Computed values

Crystal, Symmetry, Theory, Remark, Result, observed
MoNb₃Te₂, "P4mm, tetragonal", rev-vdW-DF2, -, magnetic moment 0.00 μB/atom, -
SnHf₃O₈, "P-1, triclinic", DFT (r2SCAN), -, "electronic permittivity 4.49; lowest optical vibration at Γ 81 cm⁻¹; highest vibration at Γ, with the longitudinal shift 791 cm⁻¹", -
Al₇GaLa₇TlO₂₄, "R3, rhombohedral", r2SCANh, -, theoretical band gap with spin-orbit coupling 2.81 eV; density 6.92 g/cm³; energy above competing phases 33 meV/atom, -
titanium(III) sulfide, "P6₃/mmc, hexagonal", DFT (r2SCAN), -, density 3.45 g/cm³; energy above competing phases 95 meV/atom; cohesive energy 5.19 eV/atom; states at Fermi level 0.40 per eV per atom, Ti2S3 (hexagonal): density = 3.56 g/cm³
CsNd8Co8Si8, Cmmm, r2SCAN+rVV10, 4f moments left out, largest atomic moment 0.73 μB; magnetisation 0.00 T; size of the spin polarisation at Fermi level 0.00 %; lead of parallel spins over the best other order -12 meV per magnetic atom, -
Sn₂Cs₂O₃, "R-3m, rhombohedral", hybrid DFT (HSE06), -, theoretical least direct gap 1.71 eV; theoretical band gap with spin-orbit coupling 1.63 eV; density 4.92 g/cm³; energy above competing phases 27 meV/atom, "Sn2Cs2O3 (orthorhombic, Pnma): density = 4.84 g/cm³"
Pt₇Ti₆Ge₇, "R3, rhombohedral", DFT (r2SCAN), -, density 9.87 g/cm³; energy above competing phases 123 meV/atom; cohesive energy 5.55 eV/atom; states at Fermi level 0.31 per eV per atom, -
InPb₅Cs₆Br₁₈, "P1, triclinic", r2SCAN+rVV10, -, volume 38.9 Å³/atom, -